O transfer from adsorbed CH3CH(CH3)O to the Si/Ti-terminated C54-TiSi2(131) surface (unit cell with a < b < c) to give CH3CHCH3* and O*
functional: rev-vdW-DF2
C-O bond length in the transition state (breaking bond): 2.18 Å
modulus of the imaginary harmonic frequency of the transition structure on a rigid slab: 95 cm^-1
net charge on the adsorbate at the saddle point (Bader partitioning): -1.23 e
ZPE correction to the forward barrier: -0.14 eV